DFT results

With DFT (PBEsol), we obtain for FeCo2Ge4 (space group C2/m) (+1.6% biaxial strain in the (001) plane) an electronic density of states near the Fermi level (within about 0.2 eV) of 0.580 states/eV per atom, a spin polarization around the Fermi energy of -21.36 %, a largest atomic spin magnetic moment of 0.366 μB, an elastic strain energy of 5.202 meV atom⁻¹ and a mean in-plane stress σ_∥ (positive = tensile) of 3.475 GPa.
Calculations on Sc2PdGa2 (space group Amm2) with DFT (PBEsol) yield an electronic density of states near the Fermi level (within about 0.2 eV) of 0.679 states/eV per atom.
Calculations on CrPd2Cu6 (space group C2/m) with vdW-DF-C09 yield an electronic density of states near the Fermi level (within about 0.2 eV) of 0.481 states/eV per atom, a spin polarization around the Fermi energy of 26.82 % and a largest atomic spin magnetic moment of 3.079 μB.
Calculations on ScWB2 (space group Amm2) with DFT (LDA) yield an electronic density of states near the Fermi level (within about 0.2 eV) of 0.350 states/eV per atom.
With optPBE-vdW, we obtain for CoPt4Ni3 (space group I4/mmm) an electronic density of states near the Fermi level (within about 0.2 eV) of 1.410 states/eV per atom, a spin polarization around the Fermi energy of -56.39 % and a largest atomic spin magnetic moment of 1.854 μB.
With rSCAN, we obtain for HfMn2As2 (space group I4/mmm) (lattice fixed to that of HfMn2P2) an electronic density of states near the Fermi level (within about 0.2 eV) of 0.638 states/eV per atom.
Calculations on dihafnium sulfide (Hf2S) (space group P63/mmc) with r2SCAN+SOC (remark: doubtful) yield an electronic density of states near the Fermi level (within about 0.2 eV) of 0.444 states/eV per atom.
With DFT (PBEsol), we obtain for YFeIn (space group C2/m) (under an applied pressure of 2 GPa) an electronic density of states near the Fermi level (within about 0.2 eV) of 0.741 states/eV per atom, a spin polarization around the Fermi energy of 23.49 % and a largest atomic spin magnetic moment of 0.571 μB.
Calculations on BaSb (space group Fm-3m) with PBEsol+D3(BJ) yield an electronic density of states near the Fermi level (within about 0.2 eV) of 1.555 states/eV per atom and an average electron speed at the Fermi level of 3.718 10⁵ m/s.
With DFT (PBEsol), we obtain for V5Se4 (space group I4/m) (+4.5% uniaxial deformation along [100], cell otherwise fixed) an electronic density of states near the Fermi level (within about 0.2 eV) of 0.736 states/eV per atom, an elastic strain energy of 17.49 meV atom⁻¹ and a tension-positive uniaxial stress of 8.061 GPa.
With DFT (LDA), we obtain for La2FeTe (space group R-3m) (lattice fixed to that of La2GaTe) an electronic density of states near the Fermi level (within about 0.2 eV) of 1.934 states/eV per atom, an average electron speed at the Fermi level of 1.666 10⁵ m/s, a spin polarization around the Fermi energy of -57.41 % and a largest atomic spin magnetic moment of 1.924 μB.
With DFT (r2SCAN), we obtain for Ru2CoPt4Ti (space group P4/mmm) (remark: not the ground state) an electronic density of states near the Fermi level (within about 0.2 eV) of 0.705 states/eV per atom, a spin polarization around the Fermi energy of -7.19 % and a largest atomic spin magnetic moment of 2.300 μB.